Q: What does rev-vdW-DF2 give for the reaction Al(EtCp)(CH3)2* → Al(CH3)2* + (EtCp)* on Al-terminated RuAl(100) (remark: this method puts whole depositions too far uphill)?
A: The ΔE_rxn (species adsorbed separately) is 0.19 eV.

Q: What does r2SCAN+rVV10//rev-vdW-DF2 give for the Langmuir–Hinshelwood step cyclo[C(C(CH₂)(CH₃))CHCHC(CH₃)CHCH](a) + O(a) → cyclo[C(C(CH₂)₂)CHCHC(CH₃)CHCH](a) + OH(a) over Ru(10-15) (remark: not checked against measurements)?
A: The ΔE_rxn (species adsorbed separately) is -0.04 eV.